DFT results

Calculations on the reaction TiCl3* → TiCl2* + Cl* (further dissociation; following TiCl4 → TiCl3* + Cl*; the grafted Ti is bonded to two Ge of the surface) on bare Ge(100)-p(2×2), buckled-dimer reconstruction (cell cross-section 1.28 nm² parallel to the surface) with r²SCAN+rVV10 (remark: a state may be no true minimum) yield a r(Cl-Ge), bond formed, in the product geometry of 2.18 Å.